First-principles data

With r²SCAN+U, we obtain for La2CuFeO6 (P2_1/c, No. 14) a magnetization M of 0.3 μ_B/atom.
With r²SCAN, we obtain for Mn3FeIr6 (P4/mmm, No. 123) a site magnetic moment (max.) of 3.50 μB, a μ0M of 0.25 T, a magnitude of the spin polarisation P at the Fermi energy of 4 % and an energy of the lowest non-ferromagnetic order relative to the ferromagnetic state of -277 meV per magnetic atom.
With r²SCAN, we obtain for Mn3NiSi (Cm, No. 8) a mass density of 6.67 g/cm³, an E_coh of 4.06 eV/atom and a D(EF) of 0.37 per eV per atom.
Calculations on PaOsSe4 (P2/m, No. 10) with r²SCAN+rVV10 yield a magnetization M of 0.0 μ_B/atom.
Calculations on KIF2 (R-3m, No. 166) with GGA-PBE yield a ΔHf of -1.9 eV/atom.
With r²SCAN+D4, we obtain for HgPt2O4 (I41/a) (no spin) a calculated bandgap energy of 0.0 eV.
Calculations on Li2Ga2Se3S (Pc, No. 7) with GGA-PBE yield a ΔHf of -0.9 eV/atom.
With r²SCAN, we obtain for RhPt8B (R3m) a V/N of 14 Å³/atom.